| Formula | Functional | Change in volume relative to the undoped structure [Å^3] | Energy remaining after the dopant is removed [eV] | Magnitude of the residual volume change after removing the dopant [Å^3] |
|---|---|---|---|---|
| P substituting for Si in atomic plane 3 of the interface between amorphous Ti0.50(Si,Ge)0.50 and Si0.5Ge0.5 (site 2, coordinated by 2 Ge and 2 Si, sample 12) | DFT-r2SCAN | -0.314 | 0.0011 | 0.32 |